Computed values

Li3NiH6 [Fm-3m] | r2SCAN | magnetic moment per atom 0.1 μB per atom
SrHgO2 [P63/mmc] | PBE | magnetic moment per atom 0.0 μB per atom
cubic F$_{4}$Si [I-43m] | optB86b-vdW | magnetic moment per atom 0.0 μB per atom
orthorhombic Ag$_{2}$CsTe$_{4}$V [Pma2] | PBE | magnetic moment per atom 0.0 μB per atom
defect chalcopyrite Ga$_{2}$MnS$_{4}$ | PBE | magnetic moment per atom 0.0 μB per atom
rhombohedral HIrMn$_{3}$ [R-3m] | r2SCAN | magnetic moment per atom 0.0 μB per atom
monoclinic MoP$_{6}$ [P2/m] | PBE | magnetic moment per atom 0.0 μB per atom
melilite-type CuO$_{7}$Si$_{2}$Sr$_{2}$ | r2SCAN | magnetic moment per atom 0.0 μB per atom